First-principles data

## AlPSe₃ in C2/m, neutral Se vacancy (next to 2 Al and 1 P), 30-atom cell
PBEsol+SOC results
remark: doubtful: the moment doesn't fit the electron count, so bands are partly filled on this k-mesh
net spin moment of the cell: 0.999 μB
largest spin moment on one atom: 0.278 μB
largest orbital moment on one atom, in size: 0.006 μB

## vacancy-ordered double perovskite rubidium chloroplatinate in Fm3̄m, Sr incorporated on the Rb sublattice, 1 in 8
r2SCAN+D3(BJ) results
remark: doubtful
net spin moment of the cell: 0.250 μB
largest spin moment on one atom: 0.033 μB

## ordered In₀.₅Al₀.₅As₀.₅Sb₀.₅ in R3m, neutral In vacancy (next to 1 As and 3 Sb), 32-atom cell
r2SCAN meta-GGA results
remark: doubtful
net spin moment of the cell: 0.261 μB
largest spin moment on one atom: 0.038 μB

## Li₅HF₄ in R3̄m, S incorporated on the F sublattice (site 1 of 2), 1 in 16
r2SCAN meta-GGA results
net spin moment of the cell: 1 μB
largest spin moment on one atom: 0.461 μB

## alpha-PbO2-type calcium dichloride, Sc incorporated on the Ca sublattice, 1 in 8
PBEsol+SOC results
net spin moment of the cell: 0.999 μB
largest spin moment on one atom: 0.716 μB
largest orbital moment on one atom, in size: 0.005 μB

## delafossite YCuO₂ in R3̄m, Nb incorporated on the Cu sublattice, 14.3% Nb
MS1 results
net spin moment of the cell: 1.999 μB

## monoclinic Cu₂SiS₃, vanadium incorporated on the Si sublattice, 25% V
PBEsol+SOC results
net spin moment of the cell: 1.005 μB
largest spin moment on one atom: 1.083 μB
largest orbital moment on one atom, in size: 0.016 μB

## wurtzite cadmium(II) selenide in P6₃mc, Ti incorporated on the Cd sublattice, 25% Ti
BEEF-vdW results
net spin moment of the cell: 1.959 μB
largest spin moment on one atom: 1.556 μB

## chalcopyrite copper aluminum selenide in I4̄2d, Ni incorporated on the Cu sublattice, 25% Ni
r2SCAN meta-GGA results
net spin moment of the cell: 1 μB
largest spin moment on one atom: 0.876 μB

## AlPSiS, neutral S antisite on the P site in a sheet, 48-atom cell
r2SCAN meta-GGA results
remark: doubtful: the cell's symmetry or starting geometry may have kept it from a lower structure
net spin moment of the cell: 0.500 μB
largest spin moment on one atom: 0.034 μB

## CsLiMgS₂ in C2/m, neutral Cs vacancy, 30-atom cell
GGA-PBEsol results
net spin moment of the cell: 0.999 μB
largest spin moment on one atom: 0.093 μB

## KLiZnO₂ in C2/m, Bi incorporated on the Zn sublattice, 1 in 6
optB88-vdW results
net spin moment of the cell: 0.999 μB
largest spin moment on one atom: 0.318 μB

## La2Cu9Mn3P7 in P-6, As substituting for P (next to 3 Cu and 6 Mn), 1 in 14
HSE06 hybrid DFT results
remark: not the ground state
net spin moment of the cell: 29.53 μB
largest spin moment on one atom: 4.361 μB

## Zn2TiO4 in P4322, P substituting for Zn (4-fold site), 1 in 8
r2SCAN meta-GGA results
net spin moment of the cell: 1 μB
largest spin moment on one atom: 0.354 μB

## wolframite-type magnesium wolframate in P2/c, Mn incorporated on the Mg sublattice, 1 in 4
r2SCAN+rVV10 results
net spin moment of the cell: 5 μB

## ilmenite lithium metaniobate, Fe incorporated on the Li sublattice, 1 in 8
r2SCAN+rVV10 results
net spin moment of the cell: 3 μB
largest spin moment on one atom: 3.440 μB